DFT results

ordered Sn0.25Si0.25Ge0.5 (P3m1, trigonal), uniaxial strain ∥ [1-100]: +1.5% | GGA-PBEsol | energy relative to the unstrained cell: 1.796 meV/atom | uniaxial stress, positive in tension: 1.545 GPa